Simulation summary

Experimentally, unstrained NiTeSe (kitkaite, hexagonal, P-3m1) has a density of 7.19 g/cm³. PBEsol gives NiTeSe (P3m1, #156) (+2% uniaxial strain along [0001]) a length of lattice vector a of 3.682 Å, a cell parameter along the c axis of 5.003 Å, a mass density of 7.500 g/cc, a mean NN distance of 2.455 Å, a shortest Se nearest-neighbour distance of 2.418 Å and a maximum distance from Se to its first-shell neighbors of 2.418 Å.